First-principles data

Within LDA, monoclinic indium tantalate (+1% biaxial strain in (001), no Poisson relaxation) is found to have a computed band gap of 3.33 eV.

Cu4CdO5 in I4/mmm was studied in HSE, where its computed band gap equals 0.00 eV.

C4F4S3 in P-1 was studied in HSE06+D3(BJ) (remark: doubtful: the cell isn't fully relaxed), where its computed band gap equals 3.58 eV.

Bi2Ca5O2 in P4/mmm (under biaxial strain of +1.2% in the (001) plane) was studied in RS-DDH, where its computed band gap equals 1.33 eV.

Within GGA-PBEsol, KPN2 in Fd-3m is found to have a computed band gap of 2.33 eV.

Within mBEEF, WTa2Ge2 in P4/mbm (+3% biaxial strain in (001), no Poisson relaxation) is found to have a computed band gap of 0.00 eV.

AlIn4As5 in Cm was studied in HSE, where its computed band gap equals 0.84 eV.

MoSi3C4 in Fmm2 (Amm2-ordered) was studied in vdW-DF, where its computed band gap equals 0.00 eV.

Within HSE, Bi2GaZr3Hf3 in P-62m (under biaxial strain of +4.5% in the (11-20) plane) is found to have a computed band gap of 0.00 eV.

Pb5Si4C in Imm2 (on the lattice of Sn5Si4C) was studied in HSE, where its computed band gap equals 0.00 eV.

Within GW (G0W0@r²SCAN), potassium hexachlorocadmate (K4CdCl6) in R-3c is found to have a computed band gap of 6.86 eV.

Mo3Ga4 in Immm was studied in GGA-PBEsol, where its computed band gap equals 0.00 eV.

Within HSE, AuZnSb in P6_3mc (+3% biaxial strain in (0001), no Poisson relaxation) is found to have a computed band gap of 0.00 eV.

Cu4AgTa in F-43m (with the lattice vectors of TaRhCu4) was studied in SCAN+rVV10, where its computed band gap equals 0.00 eV.

Within HSE, Sc3Cu3SiSe8 in P-4 is found to have a computed band gap of 2.31 eV.

NiMo5Ir2 in P-4m2 was studied in GGA-PBEsol, where its computed band gap equals 0.00 eV.